First-principles data

We ran r2SCAN on La3DyO6 [No. 148] and found that its electron density of states mass is 0.60 m_e, its effective density of conduction states at 300 K is 1.2e+19 per cm³, its distance to the next conduction band is 0.56 eV, its hole mass is 7.6 m_e, its hole density of states mass is 16 m_e and its effective density of valence states at 300 K is 1.5e+21 per cm³.
We ran r²SCAN+rVV10 on C8H24Ge2InP [No. 2] and found that its electron density of states mass is 0.51 m_e, its effective density of conduction states at 300 K is 9.2e+18 per cm³, its distance to the next conduction band is 0.29 eV, its hole mass is 17 m_e, its hole density of states mass is 9.6 m_e and its effective density of valence states at 300 K is 7.4e+20 per cm³.